{"formula": "B₃N₃H₆", "sg": "P4₃2₁2, tetragonal", "xc": "r²SCAN+rVV10", "modulus of rigidity [GPa]": 5, "elastic modulus [GPa]": 14}
{"formula": "3R-AgCoO₂", "xc": "r²SCAN+U", "crystal density [g/cm³]": 7.57, "formation energy with respect to competing phases [meV per atom]": -84}
{"formula": "zircon-type LuVO₄", "case": "(100)-oriented surface", "xc": "r2SCAN meta-GGA", "surface formation energy [J/m^2]": 0.68}
{"formula": "Ca₂C₃", "sg": "I4̄3d, cubic", "case": "(411)-oriented surface", "xc": "r2SCAN meta-GGA", "surface formation energy [J/m^2]": 0.82}
{"formula": "Nb5TcNi2B6", "sg": "Amm2", "case": "(102) surface, no spin", "xc": "r2SCAN meta-GGA", "surface formation energy [J/m^2]": 3.30}
{"formula": "In₂TeO₅", "sg": "P1̄, triclinic", "xc": "r²SCAN+rVV10", "bulk modulus K [GPa]": 97}
{"formula": "MgBeC", "sg": "P4/nmm, tetragonal", "case": "temperature: 300", "xc": "r²SCAN+rVV10", "maximum directional lattice thermal conductivity at room temperature from the Boltzmann transport equation with r2SCAN [W/mK]": 15.12, "isotope-pure κph at room temperature, averaged over directions (BTE, r2SCAN) [W/mK]": 14.28, "four-phonon contribution to the total scattering rate of heat-carrying phonons at room temperature (BTE, r2SCAN) [%]": 4.0, "κ-weighted median phonon MFP (r2SCAN, BTE, 300 K) [nm]": 12.1, "aa component of the lattice thermal conductivity tensor at room temperature (BTE with r2SCAN force constants) [W/mK]": 15.12, "κ_lat,b (300 K, BTE, r2SCAN) [W/mK]": 15.12}
{"formula": "CsBaVSe₄", "sg": "Pnma, orthorhombic", "xc": "r2SCAN meta-GGA", "total magnetic moment per atom [μ_B/atom]": 0.00}